rev-vdW-DF2 gives TiCpNCl2 adsorbed on N/Ti-terminated TiN(100) an internal Ti-N bond length of the adsorbate of 1.73 angstrom.